DFT results

RPBE at r2SCAN's lattice gives the N-Y pair (N_O–Y_Zr) in ordered Hf0.5Zr0.5O2 (Pc) (polar orthorhombic phase, Hf and Zr in alternate (001) planes, charge +3, at a 3-fold site of O, C1 symmetry, local vibrational mode: the 2nd highest of 2, mainly a stretch of O-N) (remark: its lab check passed, but had no case like this) a harmonic wavenumber of 947 cm-1. hybrid DFT (HSE06) predicts that substitutional Li on the As site in arsenic triselenide (C2/m) (at the 4i position with 6 Se nearest neighbours, average bond length 2.68 Å, with elemental reservoirs) (remark: not checked against measurements) has a formation energy with Fermi level in mid gap of -1.71 eV, a most stable charge with Fermi level in mid gap of -2 e, a formation energy with Fermi level at valence band top (charge 0) of -1.12 eV and a formation energy with Fermi level at valence band top (charge -2) of -0.69 eV.